crystal, symmetry, system, method, remark, calculated HOMO–LUMO gap under 34.1% shear strain (zero if the impurity introduces free carriers) [eV], calculated HOMO–LUMO gap under 35% shear strain (zero if the impurity introduces free carriers) [eV], calculated HOMO–LUMO gap under 38.5% shear strain (zero if the impurity introduces free carriers) [eV], calculated HOMO–LUMO gap under 42% shear strain (zero if the impurity introduces free carriers) [eV], calculated HOMO–LUMO gap under 45.5% shear strain (zero if the impurity introduces free carriers) [eV]
Si, #227, "ordered alloy with germanium at a site fraction x = 1/16 on the silicon sublattice, electrically neutral F-43m cell of Si15Ge, shear loading along [11-2] on (111), fully relaxed apart from the imposed shear", r2SCAN, on a k-mesh that may miss the band edges, 0.00, 0.00, 0.00, 0.00, 0.00